## Zr$_{5}$Rh$_{2}$In$_{4}$ [Pbam, orthorhombic]
r2SCAN results
bulk modulus: 119 GPa